compound & symmetry & functional & volume [Å³/atom] \\
\hline
KMn₂F₆ & Ima2 & r2SCAN+U & 16.4 \\
K₂Co₂W₂O₉ & I4/mmm & DFT-r2SCAN & 12.7 \\